First-principles data

Ir4Cd4AlB (space group C2/m) by r2SCAN → mean distance from the Cd site to its 9 nearest neighbours 2.935 Å